{"formula": "NbSiC2", "sg": "P3m1", "case": "+0.75% uniaxial strain along [1-100]", "xc": "AM05", "average DOS within approximately ±0.4 eV of the Fermi level [states/eV per atom]": 0.409}
{"formula": "t-ZrO₂", "xc": "GGA-PBE", "remark": "doubtful", "hole effective mass (harmonic mean over directions) [m0]": 1.488}
{"formula": "BiSbTe₃", "case": "two-dimensional crystal, under an in-plane biaxial strain of +3%", "xc": "GGA-PBE", "electron affinity [eV]": 4.74}
{"formula": "HgCuMgO3", "sg": "Pmm2", "case": "at 12 GPa", "xc": "SCAN", "average DOS within approximately ±0.4 eV of the Fermi level [states/eV per atom]": 0.408}
{"formula": "rhombohedral ZnSiN₂", "sg": "R3m", "case": "(0001) biaxial strain, ε = -2.4%", "xc": "DFT-LDA", "strain energy per atom [meV/atom]": 16.09, "mean in-plane stress (negative in compression) [GPa]": -10.84}
{"formula": "fluorite CaF₂", "case": "(001) biaxial strain, ε = +0.5%", "xc": "GGA-PBE", "D_calc [g/cm3]": 3.070, "average nearest-neighbor distance ⟨d_NN⟩ [Å]": 2.394, "minimum first-shell coordination distance d_min of Ca [Å]": 2.394, "longest Ca–X distance (X = first-shell neighbor) [Å]": 2.394, "out-of-plane strain ε_⊥ for the (001) orientation [%]": -0.258, "measured": "unstrained CaF2 (Fm-3m): density = 3.18 g/cm³ (natural)"}
{"formula": "Bi₃SbS₆", "case": "two-dimensional crystal", "xc": "GGA-PBEsol", "computed energy band gap [eV]": 0.79}
{"formula": "rhombohedral TiZr₂Hf₂O₁₀", "sg": "R3̄m", "xc": "HSE", "computed energy band gap [eV]": 3.61}
{"formula": "PtAg3", "sg": "Pm-3m", "xc": "GGA-PBE", "D_calc [g/cm3]": 12.61, "average nearest-neighbor distance ⟨d_NN⟩ [Å]": 2.890, "lattice constant a [Å]": 4.088, "average Ag-site bond length (12 nearest neighbors) [Å]": 2.890}
{"formula": "BaPtPb", "sg": "P-6m2", "xc": "RPBE", "remark": "doubtful: it includes the strain energy of another functional's geometry", "formation energy per atom [eV per atom]": -0.53}
{"formula": "tetragonal AlIn₅P₆", "sg": "P4̄m2", "xc": "GGA-PBEsol", "hole effective mass (harmonic mean over directions) [m0]": 0.167}
{"formula": "TaW7", "sg": "C2/m", "case": "-1.5% biaxial strain in the (001) plane", "xc": "GGA-PBEsol", "mean atomic volume [Å³ per atom]": 15.6}
{"formula": "Sn2Cu", "sg": "I4/mmm", "xc": "GGA-PBE", "D_calc [g/cm3]": 7.527, "average nearest-neighbor distance ⟨d_NN⟩ [Å]": 2.888, "lattice constant a [Å]": 3.214, "unit-cell edge length c [Å]": 12.85, "average Sn-site bond length (12 nearest neighbors) [Å]": 3.245}
{"formula": "LuNi4Sn", "sg": "F-43m", "xc": "GGA-PBE", "computed energy band gap [eV]": 0.00}
{"formula": "orthorhombic MoTiH", "sg": "Amm2", "case": "(001) biaxial strain, ε = -1.6%", "xc": "PET-OMat-S (machine-learned potential)", "mean atomic volume [Å³ per atom]": 11.5}
{"formula": "SnSi3O8", "sg": "Cmmm", "case": "+2.25% shear strain between [010] and [001]", "xc": "HSE06@PBE", "computed E_g (direct) [eV]": 5.494}